Computed values

| Crystal | Symmetry | Functional | Result | measured |
|---|---|---|---|---|
| ordered Mg₀.₈Cd₀.₂Te | No. 82 | r²SCAN+rVV10 | mass density 4.19 g/cm³; formation energy with respect to competing phases 2 meV/atom; cohesive energy E_c 3.02 eV atom⁻¹ | - |
| CaCuF4 | I4/mcm | r²SCAN+U | mass density 4.00 g/cm³; formation energy with respect to competing phases -13 meV/atom | - |
| scandium niobium oxide (Sc₁₁Nb₃O₂₄) | No. 1 | r2SCAN | mass density 4.45 g/cm³; formation energy with respect to competing phases 8 meV/atom; cohesive energy E_c 7.08 eV atom⁻¹ | - |
| Zr2MoCN2 | I4/mmm | r2SCAN | mass density 7.60 g/cm³; formation energy with respect to competing phases 135 meV/atom; cohesive energy E_c 6.92 eV atom⁻¹; Fermi-level density of states 0.31 per eV per atom | - |
| BaZr2CAs2 | P4/mmm | r2SCAN | mass density 5.83 g/cm³; formation energy with respect to competing phases 179 meV/atom; cohesive energy E_c 5.50 eV atom⁻¹; Fermi-level density of states 0.12 per eV per atom | - |
| Cs4La3YSe8 | R-3m | r2SCAN | mass density 4.88 g/cm³; formation energy with respect to competing phases 7 meV/atom; cohesive energy E_c 4.50 eV atom⁻¹ | - |
| K₆OS₂ | No. 189 | r²SCAN+rVV10 | mass density 2.26 g/cm³; formation energy with respect to competing phases 51 meV/atom; cohesive energy E_c 2.82 eV atom⁻¹ | - |
| lead gallium tantalum oxide (Pb₂GaTaO₆) | No. 146 | r2SCAN | mass density 10.01 g/cm³; cohesive energy E_c 5.47 eV atom⁻¹ | - |
| potassium silver telluride (KAgTe) | No. 194 | r²SCAN+rVV10 | mass density 4.95 g/cm³; formation energy with respect to competing phases -32 meV/atom; cohesive energy E_c 2.94 eV atom⁻¹ | - |
| La₂Y₆₈Hf₃Mo₁₁O₁₄₄ | No. 1 | r2SCAN | mass density 5.50 g/cm³; formation energy with respect to competing phases 14 meV/atom; cohesive energy E_c 6.98 eV atom⁻¹ | - |
| scandium nickel germanide (Sc₂NiGe₆) | No. 65 | r2SCAN | mass density 6.23 g/cm³; formation energy with respect to competing phases 46 meV/atom; cohesive energy E_c 4.43 eV atom⁻¹; Fermi-level density of states 0.29 per eV per atom | - |
| sodium molybdenum selenide (NaMo₃Se₃) | No. 62 | r²SCAN+rVV10 | mass density 5.95 g/cm³; formation energy with respect to competing phases 21 meV/atom; cohesive energy E_c 4.61 eV atom⁻¹ | - |
| (C16H17ONSe)(C16H17O2N) | P1 | r²SCAN+D4 | mass density 1.47 g/cm³; formation energy with respect to competing phases 186 meV/atom | - |
| cesium thorium oxide (Cs₂Th₂O₅) | No. 12 | r2SCAN | mass density 6.78 g/cm³; formation energy with respect to competing phases 75 meV/atom; cohesive energy E_c 6.17 eV atom⁻¹ | - |
| CuC₂N₃ | No. 63 | r²SCAN+rVV10 | mass density 2.83 g/cm³; formation energy with respect to competing phases 346 meV/atom; cohesive energy E_c 5.33 eV atom⁻¹ | - |
| α-quartz SiO2 | P3221 | r2SCAN | mass density 2.63 g/cm³; formation energy with respect to competing phases -390 meV/atom; cohesive energy E_c 6.47 eV atom⁻¹ | density = 2.651 g/cm³ (low quartz (trigonal)), cohesive energy = 6.41 eV per atom (α-quartz) |
| Zr8C7Sb2 | P-3m1 | PBEsol | mass density 6.84 g/cm³; formation energy with respect to competing phases 11 meV/atom; Fermi-level density of states 0.20 per eV per atom | - |
| lutetium yttrium carbide (Lu₂YC) | No. 71 | r²SCAN+D4 | mass density 7.90 g/cm³; formation energy with respect to competing phases 91 meV/atom; Fermi-level density of states 0.59 per eV per atom | - |
| tin iridium oxide (Sn₄Ir₃O₁₄) | No. 65 | r2SCAN | mass density 8.81 g/cm³; formation energy with respect to competing phases 30 meV/atom; cohesive energy E_c 4.98 eV atom⁻¹; Fermi-level density of states 0.22 per eV per atom | - |
| CsBaAu3 | Pmma | r2SCAN | mass density 8.82 g/cm³; formation energy with respect to competing phases 30 meV/atom; cohesive energy E_c 3.19 eV atom⁻¹; Fermi-level density of states 0.21 per eV per atom | - |
| MnFe₃PTe₂Cl₂ | No. 7 | r2SCAN | mass density 4.95 g/cm³; formation energy with respect to competing phases 77 meV/atom; cohesive energy E_c 3.70 eV atom⁻¹ | - |
| Ca₃₆N₁₁HTe₁₈ | No. 5 | r2SCAN | mass density 3.91 g/cm³; formation energy with respect to competing phases 17 meV/atom; cohesive energy E_c 4.10 eV atom⁻¹ | - |
| Bi₇O₈(SO₄)₃ | No. 1 | r2SCAN | mass density 7.89 g/cm³; cohesive energy E_c 4.13 eV atom⁻¹ | - |
| Cr2Si | I4/mmm | revTPSS | mass density 6.50 g/cm³; Fermi-level density of states 0.60 per eV per atom | - |